Benchmark for Y3Rh2 (I4/mcm)

Band gap. Calculations give 0.00 eV with r²SCAN. Measurements give 0 eV (a metal, no gap).